formula	space group	system	theory	result	lab value
ThZr3N4I4	I4mm	-	rev-vdW-DF2	theoretical density 6.399 g cm⁻³; average nearest-neighbor distance 2.554 Å; unit-cell edge length a 5.479 Å; cell parameter along the c axis 18.49 Å; Th–neighbour distance averaged over the 4 closest atoms 2.322 Å; Zr–neighbour distance averaged over the 4 closest atoms 2.142 Å	-
Mg3Au2In	P4/mmm	(110) surface, 9.4 Å film	HSE06	workfunction 4.09 eV	-
WOBr₂I₂	C2/m	S incorporated on the Br sublattice (S_Br), 1 in 10	rVV10	D(E) averaged from about 0.4 eV below to about 0.4 eV above EF 0.359 states/eV per atom	-
zinc oxide	R3m	-	HSE06	computed min. direct gap 2.459 eV	ZnO (P63mc): band gap 3.4 eV (0 K)